Calculated properties

* Ge5Si11 (P3m1), neutral Ge vacancy (site 2 of 5), 64-atom cell: GFN1-xTB (tight binding) theoretical energy gap between occupied and unoccupied states 0.000 eV
* tetragonal Ca4MgSr (P4/mmm, no. 123): r2SCAN lattice parameter a 4.080 Å, lattice parameter c 14.92 Å, theoretical density 1.821 g/cm^3, nearest-neighbor distance averaged over all atoms 3.707 Å, minimum atomic pair distance r_min 3.451 Å
* trigonal AgAl3Cu (P-3m1, no. 164), substitutional Pd impurity at the Ag site, 1 in 8: r2SCAN lattice parameter a 4.223 Å, lattice parameter c 10.35 Å, mean distance between the dopant and its 11 nearest neighbours 2.715 Å, change in cell volume per atom -0.733 %
* RbNaHgF6 (P312): PBEsol (remark: doubtful: the average over energy may be far from the value at the Fermi level itself, and can even change the other way) density of states N(E) averaged over approximately EF ± 0.4 eV 0.623 states/eV per atom
* tetragonal AlSiY (I41md, no. 109), neutral antisite Si on the Al sublattice, 30-atom cell, from the pure elements: PBEsol E_f 0.27 eV
* orthorhombic Cs2Se3 (Cmc21, no. 36): mBJ directionally averaged hole effective mass (harmonic mean) 3.625 m0
* tetragonal InMgPd14 (P4/mmm, no. 123), neutral antisite In on the Pd sublattice (site 4 of 5), 32-atom cell: v2-sregTM density of states N(E) averaged over approximately EF ± 0.4 eV 1.068 states/eV per atom
* ZrNiAuAl (P-3m1): EAM (force field) bulk elastic modulus 109 GPa